Relaxed structures from a DFT study of H on N's site at the threading mixed (a+c) dislocation in AlN (P63mc)

They can include metastable forms and reference structures, such as a clean host or a free molecule. Learned potentials proposed many of the starting structures, and made any amorphous part.

The defect in the dipole's cell (Al336HN335, charge +2), relaxed in r2SCAN:
672
Lattice="18.421 -18.8895 1.8583 18.7425 18.8895 -2.6399 0 0 9.9566" pbc="T T T"
N 13.557 11.776 -1.653
N 22.896 11.659 -1.55
Al 27.48 7.247 -1.422
N 16.719 11.736 -1.446
N 19.837 11.697 -1.418
Al 25.935 9.864 -1.28
N 21.564 14.379 -1.276
N 15.34 14.49 -1.308
N 18.484 14.417 -1.226
Al 26.068 4.582 -1.057
Al 24.433 7.213 -1.09
Al 13.508 9.914 -1.108
Al 15.116 7.193 -0.983
Al 22.876 9.876 -1.005
Al 24.462 12.528 -1.025
N 20.392 17.1 -0.965
Al 23.035 4.523 -0.851
Al 18.263 7.21 -0.879
Al 21.368 7.203 -0.914
Al 16.666 9.909 -0.92
Al 19.793 9.893 -0.886
Al 15.167 12.637 -0.883
N 17.31 17.152 -0.941
Al 27.893 2.017 -0.766
Al 16.835 4.511 -0.795
Al 19.958 4.518 -0.772
Al 18.316 12.596 -0.774
Al 21.413 12.572 -0.819
Al 24.847 1.852 -0.689
Al 34.5 0.982 -0.63
Al 31.435 1.182 -0.623
Al 18.678 1.82 -0.582
Al 21.765 1.823 -0.611
Al 16.99 15.333 -0.561
Al 20.086 15.287 -0.562
Al 26.647 -0.812 -0.427
N 31.834 4.64 -0.333
Al 18.915 18.013 -0.259
Al 25.431 -3.545 -0.11
Al 9.44 0.455 -0.071
Al 33.399 3.686 -0.096
N 7.095 4.422 -0.009
N 30.479 -4.323 0.144
Al 28.685 -3.507 0.117
Al 6.553 0.783 0.057
Al 3.497 0.872 0.067
Al 27.188 -6.255 0.205
Al 13.176 -3.681 0.225
N 28.976 4.637 0.323
N 8.835 7.11 0.315
Al 5.429 3.542 0.392
N 10.374 4.277 0.486
N 27.433 7.254 0.454
N 10.406 9.926 0.485
N 8.717 -4.663 0.623
Al 8.619 3.435 0.607
N 25.894 9.886 0.603
Al 11.765 -6.369 0.697
Al 30.371 -6.202 0.662
Al 7.193 6.21 0.708
N 11.965 7.122 0.672
N 7.171 -7.271 0.781
Al 30.538 3.871 0.754
N 26.055 4.557 0.823
N 24.413 7.212 0.796
N 13.523 9.942 0.805
N 32.648 -1.61 0.942
Al 29.009 6.413 0.87
N 15.128 7.192 0.928
N 22.85 9.891 0.887
N 24.409 12.566 0.861
Al 10.255 -9.014 0.964
Al 10.271 -3.868 0.988
N 13.678 4.414 0.971
N 23.044 4.509 1.04
N 18.27 7.208 1.024
N 21.365 7.202 0.981
Al 27.467 9.016 1.026
N 16.667 9.922 0.986
N 19.78 9.905 1.013
N 15.16 12.66 1.021
N 27.944 1.944 1.106
N 16.856 4.495 1.113
N 19.975 4.506 1.128
Al 10.36 6.123 1.055
N 18.289 12.619 1.127
N 21.373 12.599 1.077
Al 8.743 -6.409 1.192
N 5.822 -4.571 1.162
Al 32.286 -3.425 1.186
N 24.873 1.826 1.209
Al 11.935 8.966 1.226
N 29.548 -0.574 1.29
N 34.487 1.032 1.276
N 31.42 1.348 1.252
N 12.502 1.614 1.33
N 15.607 1.764 1.313
N 18.703 1.801 1.32
N 21.792 1.803 1.289
Al 25.978 6.351 1.296
N 20.021 15.322 1.336
N 16.917 15.353 1.339
Al 27.61 3.736 1.382
Al 13.557 6.255 1.432
Al 24.408 8.99 1.363
Al 13.532 11.764 1.42
N 7.793 -1.964 1.495
N 20.519 -0.905 1.524
N 23.597 -0.895 1.503
N 26.648 -0.828 1.451
Al 12.161 3.439 1.546
Al 22.926 6.309 1.537
Al 15.085 9.012 1.484
Al 22.913 11.655 1.539
N 4.727 -1.831 1.606
N 11.319 -1.328 1.629
N 14.351 -0.994 1.63
N 17.437 -0.918 1.563
Al 34.277 -0.8 1.634
Al 24.608 3.638 1.627
Al 16.718 6.31 1.606
Al 19.841 6.311 1.635
Al 18.229 9.008 1.594
Al 21.335 8.99 1.554
Al 16.708 11.715 1.626
N 18.857 18.051 1.637
N 22.319 -14.383 1.714
N 19.196 -14.34 1.726
Al 7.384 -3.745 1.723
N 19.24 -3.613 1.747
N 22.337 -3.614 1.726
Al 15.321 3.581 1.72
Al 21.546 3.614 1.745
Al 19.837 11.684 1.662
Al 15.289 14.439 1.745
N 25.465 -3.587 1.784
Al 31.31 -0.548 1.752
N 9.413 0.489 1.792
Al 18.45 3.613 1.774
N 33.372 3.774 1.774
Al 18.46 14.388 1.845
Al 21.55 14.358 1.807
N 16.129 -14.285 1.877
N 20.926 -11.685 1.871
N 24.078 -11.729 1.935
N 22.547 -9.016 1.934
N 20.937 -6.316 1.87
N 24.063 -6.316 1.913
N 16.172 -3.634 1.856
N 6.56 0.824 1.946
Al 23.366 0.926 1.925
Al 26.465 1.007 1.86
Al 29.567 1.334 1.897
Al 18.845 -17.976 1.954
N 17.824 -11.651 1.963
N 19.425 -8.994 1.952
N 17.84 -6.31 1.952
Al 4.399 -3.64 1.982
N 28.627 -3.476 1.996
Al 14.127 0.834 2.008
N 3.511 0.901 1.965
Al 17.194 0.898 1.987
Al 20.277 0.909 1.967
N 16.336 -8.985 2.119
N 25.694 -9.017 2.066
N 27.213 -6.252 2.112
N 13.15 -3.758 2.092
Al 28.247 -1.62 2.122
Al 33.027 1.992 2.056
Al 17.296 17.12 2.13
Al 20.371 17.075 2.11
Al 20.728 -15.294 2.215
N 14.754 -11.621 2.231
N 14.776 -6.343 2.173
Al 19.009 -1.801 2.201
Al 22.086 -1.795 2.173
Al 25.172 -1.752 2.171
Al 11.172 0.524 2.177
Al 17.656 -15.259 2.293
Al 15.943 -1.824 2.276
Al 9.487 -1.486 2.332
Al 6.346 -1.013 2.279
Al 3.248 -0.92 2.341
N 5.452 3.579 2.299
Al 19.368 -12.581 2.447
Al 22.47 -12.614 2.426
N 13.263 -8.976 2.433
Al 17.733 -4.507 2.445
Al 20.801 -4.507 2.369
Al 23.911 -4.496 2.389
Al 12.898 -1.968 2.389
Al 20.977 -9.903 2.509
Al 19.398 -7.201 2.517
Al 22.497 -7.212 2.492
Al 27.077 -4.409 2.537
N 8.637 3.445 2.499
N 30.417 3.724 2.525
Al 16.31 -12.543 2.63
N 11.719 -11.602 2.648
Al 17.894 -9.882 2.609
Al 24.1 -9.928 2.56
Al 25.634 -7.194 2.608
N 11.713 -6.342 2.575
N 30.409 -6.157 2.552
Al 14.715 -4.551 2.644
N 7.224 6.234 2.618
Al 16.34 -7.204 2.681
Al 8.193 1.597 2.653
Al 5.112 1.747 2.66
Al 2.03 1.805 2.664
N 28.951 6.382 2.746
Al 27.241 -9.948 2.767
N 10.204 -8.995 2.844
N 10.143 -3.656 2.759
Al 31.97 4.63 2.793
Al 14.834 -9.858 2.864
Al 28.786 -7.134 2.911
N 27.42 8.991 2.909
Al 13.284 -12.493 3.014
Al 13.293 -7.207 2.997
N 10.416 6.133 2.978
N 8.687 -6.359 3.071
Al 11.701 -4.551 3.092
Al 30.441 -4.331 3.14
N 32.166 -3.472 3.055
Al 7.099 4.379 3.054
N 11.966 8.97 3.142
N 27.523 3.661 3.248
N 25.929 6.314 3.182
Al 11.786 -9.851 3.25
N 13.581 6.248 3.342
N 24.371 8.97 3.251
N 13.524 11.816 3.334
Al 10.261 -7.243 3.438
N 12.14 3.454 3.437
Al 29.061 4.649 3.408
N 22.888 6.284 3.431
Al 8.805 7.09 3.375
N 15.091 9.026 3.393
N 21.314 8.984 3.45
N 22.894 11.66 3.428
N 34.228 -0.773 3.52
N 24.549 3.598 3.518
N 16.71 6.303 3.51
N 19.816 6.296 3.534
N 18.221 9.013 3.497
Al 10.372 9.913 3.549
N 16.706 11.745 3.536
N 7.281 -3.66 3.588
N 31.3 -0.569 3.608
N 15.299 3.564 3.627
N 21.502 3.583 3.644
Al 10.415 4.296 3.57
Al 27.475 7.255 3.553
N 19.833 11.698 3.561
Al 8.835 -4.62 3.741
N 18.417 3.59 3.678
Al 11.945 7.122 3.73
Al 25.932 9.867 3.697
N 18.48 14.416 3.748
N 21.562 14.378 3.701
N 15.308 14.504 3.662
N 23.325 0.89 3.828
N 26.426 0.977 3.765
N 29.526 1.257 3.783
N 18.85 -17.947 3.855
Al 7.218 -7.251 3.879
N 4.324 -3.594 3.873
N 14.1 0.801 3.903
N 17.16 0.866 3.886
N 20.238 0.876 3.868
N 32.997 2.034 3.941
Al 26.062 4.585 3.916
Al 24.43 7.215 3.887
Al 13.495 9.938 3.851
Al 32.647 -1.662 4.015
N 28.161 -1.633 3.978
Al 13.653 4.452 4.031
Al 15.111 7.2 3.991
Al 22.875 9.877 3.973
Al 24.461 12.529 3.953
N 20.393 17.1 4.012
N 17.315 17.154 4.032
N 20.743 -15.266 4.118
N 18.97 -1.834 4.1
N 22.05 -1.828 4.073
N 25.132 -1.783 4.073
N 11.152 0.556 4.052
Al 23.03 4.527 4.126
Al 18.261 7.212 4.099
Al 21.366 7.205 4.064
Al 16.66 9.915 4.055
Al 19.791 9.894 4.092
Al 15.145 12.653 4.083
N 17.658 -15.228 4.188
N 15.902 -1.863 4.172
N 9.429 -1.38 4.234
N 6.284 -0.958 4.181
N 3.186 -0.875 4.24
Al 27.917 2.021 4.206
Al 16.833 4.514 4.183
Al 19.955 4.52 4.206
Al 18.312 12.598 4.202
Al 21.412 12.572 4.159
N 19.368 -12.561 4.343
N 22.485 -12.589 4.329
Al 5.835 -4.593 4.26
N 17.693 -4.535 4.338
N 20.774 -4.528 4.268
N 23.896 -4.512 4.296
N 12.878 -2.022 4.268
Al 34.486 0.976 4.346
Al 31.374 1.208 4.323
Al 24.837 1.87 4.29
N 20.976 -9.892 4.409
N 19.377 -7.209 4.414
N 22.496 -7.214 4.396
Al 29.583 -0.574 4.415
Al 12.501 1.677 4.4
Al 15.587 1.793 4.388
Al 18.675 1.821 4.396
Al 21.759 1.827 4.367
Al 16.994 15.339 4.401
Al 20.086 15.287 4.412
N 16.295 -12.517 4.516
N 17.876 -9.874 4.501
N 24.117 -9.915 4.468
N 25.657 -7.188 4.522
N 14.654 -4.586 4.527
N 27.071 -4.402 4.458
Al 26.606 -0.757 4.534
N 8.141 1.663 4.544
Al 17.369 -17.038 4.58
N 16.3 -7.215 4.569
Al 7.741 -2.039 4.595
Al 17.414 -0.893 4.641
Al 20.487 -0.884 4.601
Al 23.555 -0.863 4.579
N 1.979 1.846 4.563
N 5.067 1.795 4.559
N 31.923 4.734 4.648
N 14.799 -9.858 4.748
N 27.273 -9.945 4.684
Al 4.698 -1.863 4.684
Al 11.29 -1.208 4.724
Al 14.336 -0.952 4.706
Al 18.917 18.013 4.717
Al 19.241 -14.371 4.808
Al 22.343 -14.413 4.788
N 28.815 -7.129 4.825
Al 19.218 -3.594 4.825
Al 22.298 -3.592 4.796
Al 25.401 -3.541 4.841
N 13.248 -12.493 4.889
Al 20.943 -11.698 4.949
N 13.237 -7.233 4.881
Al 20.923 -6.303 4.948
Al 16.168 -3.606 4.941
Al 28.556 -3.292 4.883
Al 9.44 0.455 4.908
Al 33.417 3.697 4.88
Al 16.208 -14.312 4.971
Al 24.073 -11.744 5.004
Al 19.437 -8.99 5.033
Al 22.539 -9.015 5.008
Al 17.844 -6.294 5.035
Al 24.034 -6.299 4.985
N 11.617 -4.63 4.96
N 30.184 -4.258 5.026
Al 6.551 0.783 5.035
Al 3.495 0.871 5.045
N 7.096 4.423 4.969
Al 17.867 -11.659 5.05
N 11.739 -9.871 5.131
Al 25.672 -9.021 5.129
Al 16.369 -8.974 5.206
Al 27.18 -6.221 5.154
Al 13.176 -3.68 5.203
Al 14.825 -11.621 5.318
N 10.203 -7.274 5.317
Al 14.797 -6.318 5.267
N 28.945 4.71 5.27
N 8.838 7.115 5.294
Al 5.43 3.541 5.37
N 27.421 7.277 5.434
Al 13.311 -8.977 5.527
N 10.374 4.277 5.464
N 10.412 9.946 5.469
Al 30.323 -6.101 5.561
N 8.716 -4.661 5.601
Al 8.62 3.435 5.585
Al 30.552 4.075 5.612
N 11.964 7.122 5.649
N 25.889 9.894 5.582
Al 11.785 -11.612 5.745
Al 11.765 -6.367 5.674
Al 7.195 6.211 5.687
N 7.17 -7.269 5.759
N 26.047 4.569 5.798
Al 28.999 6.461 5.847
N 24.409 7.217 5.774
N 13.53 9.924 5.77
N 24.409 12.569 5.84
Al 10.252 -9.011 5.939
N 32.67 -1.576 5.923
N 13.678 4.414 5.949
N 15.129 7.186 5.904
N 22.848 9.893 5.865
Al 10.271 -3.867 5.965
N 23.044 4.511 6.02
Al 10.36 6.123 6.033
N 18.27 7.206 6.002
N 21.364 7.202 5.96
Al 27.463 9.033 6.007
N 16.667 9.919 5.963
N 19.78 9.904 5.991
N 15.167 12.67 6.004
N 5.821 -4.571 6.14
N 28.027 1.972 6.102
N 16.856 4.493 6.09
N 19.975 4.506 6.106
N 18.294 12.62 6.106
N 21.375 12.6 6.055
Al 8.742 -6.407 6.17
Al 32.32 -3.358 6.176
N 29.657 -1.148 6.166
N 34.498 1.022 6.248
N 31.373 1.269 6.236
N 24.891 1.835 6.191
Al 11.936 8.962 6.202
N 12.502 1.614 6.308
N 15.607 1.764 6.291
N 18.703 1.802 6.298
N 21.795 1.805 6.268
Al 27.61 3.771 6.338
Al 25.973 6.361 6.273
Al 24.406 8.993 6.341
N 20.039 15.324 6.312
N 16.974 15.364 6.306
N 26.637 -0.798 6.437
Al 13.557 6.253 6.409
Al 13.576 11.702 6.391
N 17.316 -17 6.477
N 7.793 -1.963 6.473
N 17.435 -0.917 6.541
N 20.516 -0.903 6.502
N 23.589 -0.888 6.478
Al 12.161 3.438 6.524
Al 22.925 6.311 6.516
Al 15.092 8.998 6.462
Al 21.335 8.99 6.533
Al 22.914 11.656 6.517
N 4.727 -1.831 6.584
N 11.319 -1.328 6.607
N 14.351 -0.994 6.608
Al 34.284 -0.8 6.61
Al 24.609 3.645 6.608
Al 16.719 6.307 6.584
Al 19.841 6.31 6.613
Al 18.231 9.005 6.572
Al 16.721 11.706 6.604
Al 19.841 11.682 6.64
N 18.868 18.055 6.615
N 22.32 -14.383 6.692
N 19.201 -14.34 6.704
Al 7.383 -3.744 6.701
N 19.235 -3.611 6.725
N 22.321 -3.609 6.702
H 28.097 -3.334 6.718
Al 31.251 -0.583 6.742
Al 15.321 3.581 6.699
Al 21.546 3.615 6.724
N 33.363 3.739 6.749
Al 15.415 14.437 6.747
N 20.93 -11.684 6.849
N 20.938 -6.314 6.849
N 16.171 -3.633 6.834
N 25.412 -3.569 6.758
N 9.413 0.489 6.77
Al 26.507 1.045 6.835
Al 18.45 3.613 6.753
Al 18.493 14.387 6.828
Al 21.56 14.357 6.786
Al 18.838 -17.978 6.931
N 16.147 -14.277 6.857
N 24.08 -11.728 6.914
N 17.833 -11.647 6.942
N 19.429 -8.992 6.931
N 22.55 -9.015 6.913
N 17.842 -6.306 6.93
N 24.064 -6.308 6.894
N 6.56 0.824 6.924
N 3.511 0.901 6.943
Al 20.279 0.911 6.946
Al 23.375 0.933 6.903
N 25.699 -9.014 7.042
Al 4.399 -3.64 6.959
Al 14.127 0.834 6.987
Al 17.195 0.899 6.966
Al 29.746 1.889 7.034
Al 33.025 1.947 7.002
N 16.345 -8.975 7.096
N 27.223 -6.224 7.072
N 13.151 -3.756 7.07
Al 28.202 -1.531 7.11
Al 17.315 17.125 7.113
Al 20.379 17.076 7.09
Al 20.73 -15.295 7.194
N 14.781 -11.59 7.203
N 14.778 -6.339 7.151
Al 19.007 -1.799 7.18
Al 22.08 -1.79 7.152
Al 25.152 -1.731 7.15
Al 11.172 0.524 7.155
Al 17.662 -15.261 7.272
Al 20.793 -4.505 7.348
Al 15.942 -1.823 7.255
Al 9.487 -1.487 7.31
Al 6.346 -1.013 7.257
Al 3.249 -0.92 7.318
N 5.451 3.579 7.277
Al 19.372 -12.581 7.425
Al 22.472 -12.614 7.404
N 13.269 -8.967 7.412
Al 17.732 -4.505 7.423
Al 23.874 -4.49 7.372
Al 12.898 -1.967 7.367
N 30.388 3.681 7.373
Al 20.98 -9.902 7.487
Al 24.102 -9.928 7.538
Al 19.399 -7.2 7.496
Al 22.497 -7.212 7.47
N 30.451 -6.119 7.514
Al 26.894 -4.457 7.53
N 8.637 3.445 7.477
Al 16.319 -12.537 7.606
N 11.73 -11.584 7.629
Al 17.898 -9.879 7.587
Al 25.633 -7.201 7.578
N 11.714 -6.339 7.553
Al 14.715 -4.549 7.622
Al 8.193 1.597 7.631
Al 5.112 1.747 7.638
Al 2.03 1.804 7.642
N 7.224 6.234 7.596
Al 27.246 -9.942 7.746
Al 16.343 -7.198 7.66
N 10.143 -3.654 7.737
N 28.959 6.359 7.728
Al 14.845 -9.84 7.842
N 10.203 -8.988 7.821
Al 31.968 4.574 7.767
Al 28.808 -7.108 7.885
N 27.423 8.985 7.889
Al 13.319 -12.432 7.997
Al 13.295 -7.2 7.975
N 8.687 -6.355 8.049
N 32.326 -3.431 8.05
Al 7.099 4.379 8.032
N 10.417 6.131 7.956
Al 11.702 -4.548 8.07
N 11.974 8.965 8.118
Al 11.789 -9.834 8.227
N 27.535 3.66 8.216
N 25.932 6.309 8.159
N 24.372 8.969 8.23
N 13.584 6.246 8.32
Al 10.262 -7.238 8.416
Al 30.944 -4.56 8.382
N 12.14 3.453 8.416
Al 29.074 4.64 8.423
N 22.891 6.281 8.41
Al 8.805 7.088 8.354
N 15.1 9.014 8.372
N 21.316 8.983 8.428
N 34.246 -0.768 8.505
N 24.559 3.589 8.5
Al 10.416 4.295 8.549
N 16.714 6.299 8.489
N 19.819 6.294 8.513
N 18.225 9.009 8.475
Al 10.378 9.901 8.527
N 7.283 -3.658 8.566
N 31.296 -0.578 8.614
N 15.3 3.563 8.605
N 21.506 3.58 8.623
Al 8.836 -4.618 8.719
N 26.448 0.94 8.736
N 18.42 3.588 8.656
Al 11.947 7.118 8.711
N 18.851 -17.947 8.832
N 20.242 0.874 8.847
N 23.333 0.882 8.804
N 29.562 1.318 8.789
Al 7.217 -7.246 8.858
N 4.33 -3.593 8.851
N 14.101 0.8 8.882
N 17.162 0.865 8.865
N 33.012 2.022 8.89
N 25.157 -1.797 9.047
N 28.27 -1.767 8.962
Al 32.676 -1.647 9.002
N 11.153 0.556 9.03
Al 13.654 4.45 9.01
N 20.742 -15.266 9.096
N 18.974 -1.835 9.079
N 22.061 -1.83 9.053
N 17.656 -15.232 9.167
Al 5.838 -4.591 9.239
N 20.782 -4.528 9.248
N 12.879 -2.023 9.246
N 15.904 -1.864 9.151
N 9.43 -1.38 9.212
N 6.286 -0.957 9.16
N 3.191 -0.873 9.218
N 19.365 -12.562 9.322
N 22.484 -12.589 9.307
N 17.694 -4.536 9.317
N 23.919 -4.512 9.278
N 20.976 -9.892 9.387
N 24.118 -9.915 9.445
N 19.377 -7.21 9.392
N 22.499 -7.214 9.374
N 27.135 -4.43 9.402
Al 29.583 -0.534 9.381
Al 12.502 1.676 9.379
Al 15.588 1.792 9.366
N 16.286 -12.529 9.494
N 17.872 -9.878 9.48
N 16.298 -7.221 9.549
N 25.666 -7.193 9.491
N 14.655 -4.588 9.506
N 8.142 1.664 9.522
N 1.982 1.847 9.541
N 5.069 1.796 9.537
Al 17.372 -17.041 9.557
Al 7.742 -2.038 9.573
Al 17.417 -0.894 9.619
Al 20.493 -0.886 9.581
Al 23.571 -0.869 9.562
N 14.793 -9.874 9.73
N 27.276 -9.945 9.661
Al 4.702 -1.862 9.663
Al 11.291 -1.209 9.703
Al 14.336 -0.953 9.685
Al 19.239 -14.372 9.787
Al 22.343 -14.413 9.766
N 28.843 -7.124 9.798
Al 19.221 -3.596 9.805
Al 22.309 -3.594 9.781
Al 16.197 -14.326 9.947
N 13.235 -12.535 9.876
Al 20.941 -11.698 9.927
N 13.237 -7.237 9.86
Al 20.924 -6.305 9.927
N 11.617 -4.632 9.938
Al 16.168 -3.608 9.92
Al 17.861 -11.665 10.028
Al 24.072 -11.745 9.982
Al 19.434 -8.992 10.012
Al 22.539 -9.016 9.987
Al 17.843 -6.297 10.015
Al 24.04 -6.304 9.966
N 11.739 -9.881 10.108
Al 25.672 -9.026 10.113
Al 16.364 -8.982 10.187
Al 14.797 -6.32 10.247
Al 14.816 -11.64 10.306
N 10.204 -7.277 10.295
Al 13.309 -8.982 10.508
Al 11.786 -11.619 10.73
N 17.324 -16.999 11.455
